Task: estimate the LDA result for ZnSnN$_2$ (No. 14).
Answer: bulk modulus K 147 GPa

Q: What does MACE-MPA-0+D3(BJ) (machine-learned potential) give for In$_8$Se$_7$S (No. 8)?
A: The bulk modulus K is 27 GPa.

Q: What does RPBE give for HfN (P63mc)?
A: The bulk modulus K is 180 GPa.
Experiment gives HfN (Fm-3m) a bulk modulus of 260 GPa.

Task: estimate the PET-OMAD-S+D3(BJ) (machine-learned potential) result for Al2TeSe (R3m).
Answer: bulk modulus K 34 GPa

Task: estimate the AM05 result for Heusler Ru$_2$FeSn.
Answer: bulk modulus K 222 GPa

Task: estimate the PBE+D4 result for NaCl-type CdSe (NaCl-type starting structure).
Answer: bulk modulus K 67 GPa
In experiments on it, the bulk modulus is 74 GPa (6-coordinate, high-pressure phase).

Q: What does PBEsol give for Hg$_3$S$_2$Se (No. 119)?
A: The bulk modulus K is 57 GPa.

Q: What does PET-OMAD-S (machine-learned potential) give for YSc2N3 (Immm)?
A: The bulk modulus K is 188 GPa.

Q: What does MACE-MPA-0+D3(BJ) (machine-learned potential) give for Sc5GaN6 (P3m1) (on the lattice of In5GaN6)?
A: The bulk modulus K is 87 GPa.

Task: estimate the MACE-MPA-0 (machine-learned potential) result for HfNb3O8 (Immm).
Answer: bulk modulus K 224 GPa

Q: What does PET-OMat-S (machine-learned potential) give for Sr$_4$P$_3$ (No. 220)?
A: The bulk modulus K is 38 GPa.

Task: estimate the PBEsol result for Pt (Fm-3m).
Answer: bulk modulus K 290 GPa
As measured, it has a bulk modulus of 278.3 GPa (300 K).

Task: estimate the MACE-MPA-0 (machine-learned potential) result for akimotoite (MgSiO3) (R-3).
Answer: bulk modulus K 191 GPa
In experiments on it, the bulk modulus is 212 GPa (ilmenite, 300 K).

Task: estimate the PET-OMat-S (machine-learned potential) result for Co$_2$PdNi$_4$ (No. 166).
Answer: bulk modulus K 176 GPa

Q: What does PBE give for GeSn2N4 (I-42d)?
A: The bulk modulus K is 85 GPa.

Q: What does SevenNet-l3i5 (machine-learned potential) give for MgCuO2 (P-6m2)?
A: The bulk modulus K is 125 GPa.